* (11-20) rhombohedral CaLaPTe surface in R3m, no. 160, 10.8 Å film: mBEEF ionization potential 4.20 eV
* monoclinic SrCuNiF6 in C2, no. 5: r²SCAN formation energy -2.75 eV per atom
* Sb6S3Se2Te4 in Cm, sheet, 1 layer: HSE06+D3 theoretical band gap 1.03 eV
* rock-salt scandium monosulfide in Fm-3m, no. 225, Y incorporated on the Sc sublattice, 1 in 27: r2SCAN+D3(BJ)-ATM substitution energy -0.11 eV
* triclinic In2GaB7N10 in P1, no. 1: PBE0 theoretical band gap 4.44 eV
* rhombohedral PdW15 in R-3m, no. 166, far pair: vdW-DF3-opt1 (remark: doubtful: it includes the strain energy of another functional's geometry) interaction energy of the pair (negative for attraction) -0.099 eV
* trigonal TiPd7Cu4 in P-3m1, no. 164: r²SCAN lattice constant a 4.285 Å, lattice constant c 10.48 Å
* Zr5Sn3 in P63/mcm: r²SCAN lattice constant a 8.515 Å, lattice constant c 5.806 Å [experiment: a = 8.46, c = 5.78 Å (D8_8 type, single crystal, X-ray diffraction)]
* orthorhombic ZrTi2VN4 in F222, no. 22, neutral vacancy on the vanadium sublattice, 32-atom cell: AM05 density of states within about 0.4 eV of the Fermi level 0.463 states/eV per atom, spin polarisation near the Fermi level -3.06 %, net spin moment of the cell 0.573 μB, largest spin moment on one atom 1.196 μB
* Pt7Ag4 in C2/m, (001) surface, 6.7 Å film: EAM (force field) surface energy 2.51 J/m²
* (010) orthorhombic La6AgIn5 surface in Cmmm, no. 65, 8.2 Å film: optPBE-vdW (remark: doubtful: it includes the strain energy of another functional's geometry) surface energy 0.84 J/m²
* rhombohedral Sc4IrCu2Al in R-3m, no. 166, Zr incorporated on the Sc sublattice (next to 3 Al, 4 Cu, 1 Ir and 6 Sc), 1 in 16: HSE density of states within about 0.4 eV of the Fermi level 0.488 states/eV per atom